Calculated properties

an optimally tuned hybrid (PBE-based, with a spin-orbit correction) predicts that CsCuZrSe2S (Cmcm) has a calculated excess of the least direct gap over the band gap, by the optimally tuned hybrid of 0.00 eV.

r2SCAN+rVV10 gives BaY2SiO3N2 (I4cm) a density of 5.87 g/cm³, an energy above competing phases of 85 meV/atom and a cohesive energy of 6.49 eV/atom.